Computed values

[DFT-PBEsol] Ba4Pb3O10 [No. 139]: bulk modulus = 106 GPa
[DFT-HSE06] Hf2GaP [No. 194]: lowest optical phonon at the zone centre (negative if imaginary) = 63.06 cm⁻¹
[EV93] Cd2BeSeTe2 [P3m1]: hole mass (harmonic mean over directions) = 0.322 m_e
[DFT-PBEsol] ScCu2Ga3 [No. 191]: density of states within about 0.2 eV of the Fermi level = 0.299 states/eV per atom, shear modulus (Hill average) = 62.71 GPa, Young's modulus (Hill average) = 158.1 GPa, elastic constant C11 = 180.1 GPa, elastic constant C12 = 63.13 GPa, elastic constant C13 = 71.14 GPa